{"formula": "P63/mmc VP(10-10) on F-43m BAs(110)", "xc": "r²SCAN+rVV10 with HSE06 band edges", "remark": "this method failed a lab check: a barrier's change between two metals on one substrate", "electron barrier [eV]": 1.50, "hole barrier [eV]": 0.254}
{"formula": "V3S (110)/CdTe (100) stack, coincidence cell 2", "xc": "r²SCAN+rVV10 with HSE06 band edges", "remark": "this method failed a lab check: a barrier's change between two metals on one substrate", "electron barrier [eV]": 0.130, "hole barrier [eV]": 1.16}